MACE-MPA-0 (machine-learned potential) predicts that Na2ZrSeO6 (R-3) (on the lattice of Na2ZrTeO6) has a bulk modulus K of 90 GPa.